Calculated properties

Formula & Symmetry & System & Theory & Remark & Result & experiment \\
\hline
hexagonal AgK$_5$S$_3$ & P-62m & on the lattice of K5AgSe3 & HSE06 & - & calculated E$_g$ (direct) 1.930 eV & - \\
rhombohedral ordered Sc$_{0.5}$Al$_{0.5}$N & R-3m & +2% biaxial strain in the (11-20) plane, other dimensions held & PET-OMat-S (machine-learned potential) & - & E$_{strain}$ 12.86 meV atom⁻¹; ⟨σ$_∥$⟩ (tension positive) 9.946 GPa & - \\
alpha-MoB2 & P6/mmm & - & PBEsol & - & lowest optical-branch frequency at the BZ center (negative for an imaginary mode) 301.2 cm⁻¹ & - \\
orthorhombic Pt$_3$Cs$_2$S$_2$Se$_2$ & Fmm2 & -1% biaxial strain in the (001) plane & PBEsol & doubtful & electron effective mass m* 0.95 m₀ & - \\
orthorhombic VInO$_3$ & Pnma & on the lattice of InCrO3 & HSE06 & - & maximum site-projected spin moment 1.517 Bohr magnetons & - \\
TiSTe & - & free-standing 2D crystal, +3% biaxial strain in its plane & PBEsol & - & work function Φ 4.96 eV & - \\
orthorhombic Sb$_2$Se$_3$ & Immm & - & PBEsol & - & mass per unit volume 6.384 g/cc; average nearest-neighbor distance 2.859 Å; unit-cell parameter a 3.891 Å; lattice constant b 5.817 Å; c lattice constant 22.09 Å; average Se-site bond length (6 nearest neighbors) 2.939 Å & Sb2Se3 (orthorhombic, Pnma): density = 5.81 g/cm³ \\
ZrTiO4 & Pmma & +0.75% uniaxial strain along [010] & rigid-ion Morse (force field) & - & V/N 13.0 Å3/atom & - \\
tetragonal SnTi$_2$CaO$_6$ & P4/mmm & - & MACE-MPA-0+D3(BJ) (machine-learned potential) & - & V/N 11.8 Å3/atom & - \\
2H delafossite CuYO$_2$ & - & at 3 GPa & r²SCAN+rVV10 & - & calculated VBM–CBM gap 2.97 eV & CuYO2 (phase not stated) at ambient pressure: optical gap = 3.5 eV \\
rhombohedral Co$_4$Mn$_2$GeSb & R-3m & - & LDA (VWN) & - & electronic DOS in a window of about ±0.2 eV centered on the Fermi energy 0.608 states/eV per atom; spin polarization near the Fermi level -16.40 %; maximum site-projected spin moment 2.996 Bohr magnetons & - \\
GaAlN2 & P3m1 & - & PBE & - & total-energy difference E − E_Pmn21 2.56 meV atom⁻¹ & - \\